DFT results

Within HSE06, N-decorated O vacancy near the interface of amorphous Al2O3 on amorphous InGaZnO4 (within non-crystalline Al2O3, 0.4 Å from interface no. 2) (remark: one site in one model; this method missed its lab check) is found to have an isotropic N-14 hyperfine coupling constant of the atom with the largest spin density, charge state 0 of 21.2 MHz. N-decorated O vacancy near the interface of amorphous HfO2 on amorphous InGa3Zn2O8 (within non-crystalline InGa3Zn2O8, 2.5 Å from interface no. 1) was studied in HSE06 (remark: one site in one model; this method missed its lab check), where its isotropic N-14 hyperfine coupling constant of the atom with the largest spin density, charge state 0 equals 34.2 MHz.